trigonal Sr6RhAg in P-31c by DFT (r2SCAN) → Ag-site Vzz 1.08 ×10²¹ V/m², ηQ(Ag) 0.00
tetragonal ZrNiIn5 in P4/mmm by DFT (r2SCAN) → Zr-site Vzz -1.67 ×10²¹ V/m², ηQ(Zr) 0.00, Zr quadrupolar coupling magnitude 7.12 MHz, highest NQR transition frequency for Zr 2.14 MHz, Ni-site Vzz 0.42 ×10²¹ V/m², ηQ(Ni) 0.00
tetragonal MnNiPdAl in I-4m2 by DFT (r2SCAN) → Al-site Vzz 0.03 ×10²¹ V/m²
orthorhombic Sr3MgCu3 in Cmcm by DFT (r2SCAN) → Mg-site Vzz 1.05 ×10²¹ V/m², ηQ(Mg) 0.23, Mg quadrupolar coupling magnitude 5.06 MHz, highest NQR transition frequency for Mg 1.50 MHz